Calculated properties

According to LDA, a neutral selenium vacancy (V_Se) (site 2 of 3) in trigonal Mo3WS5Se3 (P3m1, no. 156) (36-atom cell, from the pure elements) (remark: doubtful: it includes the strain energy of another functional's geometry) has a formation energy of 2.9 eV. According to GGA-PBEsol, a (100)-oriented tetragonal In3PAs2 surface (I-4m2, no. 119) (8.5 Å film) has a surface energy per unit area of 0.6 J m-2.